Within PBEsol, Sr₂TaSnO₆ (space group P4/mmm) is found to have a density of states within about 0.2 eV of the Fermi level of 0.111 states/eV per atom.
TbH2 (space group Fm-3m) (-2.25% biaxial strain in the (111) plane, other dimensions held) was studied in LDA (VWN) (remark: not the ground state; doubtful: the cells may differ in a second way, such as a distortion that only some of them made, so their differences needn't come from the stated change), where its density of states within about 0.2 eV of the Fermi level equals 3.692 states/eV per atom.
LaVO₃ (space group Pm3̄m) was studied in SCAN, where its density of states within about 0.2 eV of the Fermi level equals 0.555 states/eV per atom.
Ge2C3 (space group R-3m) (on the lattice of Si2C3) was studied in LDA, where its density of states within about 0.2 eV of the Fermi level equals 0.150 states/eV per atom.